Computed values

We ran PBEsol on rescaled r2SCAN geometries on a free-standing 1.88 nm thick (101) film of tetragonal Al3Hf in I4/mmm (D022 structure, 21 atomic layers, both faces Al-terminated and cut 0.90 Å above the next Al layer) (remark: not checked against measurements; partly reconstructed from the ideal cut) and found that its energy ΔE above the bulk crystal at T = 0 K with Al metal as the reservoir for atoms in excess of stoichiometry is 0.180 eV/atom and its surface energy per nominal area at 0 K (excess atoms referenced to Al metal) is 1.60 J/m^2.
We ran RPBE//rev-vdW-DF2 on SiHCl3 on Ni/Si-terminated NiSi(111) + 1.3 iPr-amd/nm² precoverage (1.54 nm² cell, iPr-amd: N,N'-diisopropylacetamidinate) (remark: the same calculation in rev-vdW-DF2 missed its lab check on clean surfaces) and found that its adsorption energy (negative values indicate binding) is 0.47 eV.
When gaseous GaCl2(PH3) (name: dichloro(phosphine)gallium) is calculated with binary-encounter-Bethe (BEB) theory on G0W0 levels//ωB97X-D3(BJ) (remark: not checked against measurements), the electron kinetic energy at the ionisation cross-section peak (E_peak) is 65 eV.
We ran HSE06 on a S_C center in diamond (carbon) (charge -1, spin 1/2, about C2v symmetry, nucleus: S with 4 C at 1.71 to 1.80 Å, part of the defect and with the most spin) (remark: probably depends on the cell's size; the isotropic part lacks core polarization) and found that its isotropic component of the sulfur-33 hyperfine interaction is 20.4 MHz and its ³³S anisotropic hf interaction constant b (A_parallel = a_iso + 2b) is 25.5 MHz.
We ran HSE06 on F on N's site with added H near the interface of Si3N4 on the polar faces of GaN (1.2 Å into the GaN from interface 1, the Ga face, (0001), of GaN against Si3N4) (remark: one site in one model; its depth differs with its charge; this method missed its lab check) and found that its isotropic hyperfine coupling constant A_iso of the 69Ga nucleus with the most spin density, charge state +2 is 2354.4 MHz.
When Hf at the Ru(0001)/β-Si3N4(0001) coincidence interface (substituting on the most compressed Ru site, one solute atom per 1.58 nm², matched at 25:3 surface cells, rotated by 30°, Si3N4 strained by 2.6% and 2.6%) is calculated with r2SCAN (remark: not checked against measurements; an idealized interface, with no sites tried inside the Si3N4), the ΔE_seg (bulk Ru substitutional reference, negative = exothermic segregation) is -0.88 eV.
We ran r2SCAN+rVV10 on the band of the antisymmetric C-H stretch of CH3 bonded to Mo and Si (2 modes per cell) at the reacting site before the step F* + SiMe3* → SiMe3F (earlier: SiMe3F dissociates at its bond to F) on Mo(110) (clean) (1.1 nm² cell) (remark: not checked against measurements) and found that its infrared intensity per cell for polarization perpendicular to the surface is 0.0 km/mol.
When the reaction C2* → 2 C* on Ir(100) is calculated with harmonic transition-state theory on r2SCAN+rVV10//rev-vdW-DF2 (remark: the same calculation in rev-vdW-DF2 missed its lab check on barriers), the decadic logarithm of the forward rate coefficient in s⁻¹ at 200 °C is 1.4, the decadic logarithm of the forward rate coefficient in s⁻¹ at 300 °C is 3.5, the decadic logarithm of the forward rate coefficient in s⁻¹ at 400 °C is 4.9 and the log10 of the backward rate constant in site⁻¹ s⁻¹ at 300 °C and unit coverages is -9.2.
We ran LAK on r2SCAN geometries on an O atom (bonded to 1 In and 3 Zn; 2.60 Å from the defect) at an O vacancy holding two H (charge 0; as two H on metals; the missing O was bonded to 1 In and 3 Zn; nearest metals Zn at 1.8 Å, In at 1.8 Å, Zn at 2.2 Å, Zn at 2.7 Å and In at 3.2 Å) in amorphous oxide of In and Zn in the atomic ratio 1:2 (remark: such values missed their lab check; a learned potential made the glass) and found that its ¹⁷O quadrupolar coupling constant C_Q is 3.41 MHz.
We ran r2SCAN on a Ga atom (bonded to 5 O; 3.39 Å from the defect) at an O vacancy with one H 3.5 Å away (charge -1; as H on metal; the missing O was bonded to 1 In and 2 Ga; the metals nearest to the vacant site are In at 1.5 Å, Ga at 1.7 Å, In at 2.6 Å, Ga at 2.9 Å and Ga at 3.2 Å) in non-crystalline In–Ga–Zn oxide with [In]:[Ga]:[Zn] = 1:2:1 (remark: such values missed their lab check; a learned potential made the glass; metals trap two of the electrons, and in HSE06 such forms are almost never as stable as charge +1) and found that its ⁷¹Ga NMR quadrupolar coupling parameter C_Q is 16.3 MHz and its EFG asymmetry parameter η is 0.81.
We ran r2SCAN with a full core hole on an O atom (neighbours Ga at 1.92 Å (which has 5 O), Zn at 1.95 Å (4 O), Zn at 2.02 Å (4 O), Zn at 2.15 Å (5 O)) in amorphous oxide of Ga and Zn in the atomic ratio 1:5 (defect-free, quenched sample 1, 1 eV broadening, energy scale calibrated to ZnO's measured peak) (remark: such values missed their lab check; a learned potential made the glass) and found that its onset energy of the oxygen K-edge NEXAFS spectrum at the 0.25 Mb level is 532.40 eV, its center of mass of the O K-edge XAS spectrum between 528 and 548 eV is 538.48 eV, its O K-edge XAS peak position (1st of 2 peaks) is 535.3 eV and its energy of the 2nd of 2 maxima in the oxygen K-edge X-ray absorption spectrum is 540.9 eV.
When a shorted wurtzite-Al0.67Sc0.33N (0001) capacitor with Mo(110) as the lower and Al(111) as the upper electrode (8 cation planes thick, ordered alloy with zigzag chains of the rarer cation, bcc Mo and fcc Al strained to fit the film, abrupt single-domain model, at the bottom electrode) is calculated with PBEsol on r2SCAN+rVV10 geometries (remark: the same calculation in r2SCAN+rVV10 missed its lab check; an electrode reconstructed; includes any change in the interface's bonding), the ΔφBn on switching P from pointing toward the electrode to pointing away from it is -0.41 eV.